[HSE06 on r2SCAN geometries] a-In–Ga–Zn–O with cation ratio In:Ga:Zn = 1:4:1, O atom (neighbours Ga at 1.85 Å (which has 4 O), Ga at 1.91 Å (5 O), Ga at 2.05 Å (5 O); 2.34 Å from the defect) at an O vacancy (charge +2; the missing O was bonded to 1 In and 2 Ga; nearest metals Ga at 2.1 Å, Ga at 2.3 Å, Ga at 2.5 Å, In at 2.9 Å and Ga at 2.9 Å) (remark: such values missed their lab check; a learned potential made the glass): quadrupole coupling C_Q of ¹⁷O = 5.88 MHz, field-gradient asymmetry η = 0.25